wurtzite GaN (space group P63mc), Mn on Ga's site next to a vacancy of N, charge +2, spin 3/2, about Cs symmetry, nucleus: Ga with 4 N at 1.94 to 1.98 Å, 3.27 Å from the atom with the most spin; HSE06 (remark: may be spin-contaminated; the isotropic part lacks core polarization); A_iso(⁶⁹Ga): 22.3 MHz; ⁶⁹Ga anisotropic hyperfine parameter b (A∥ = a + 2b): 1.29 MHz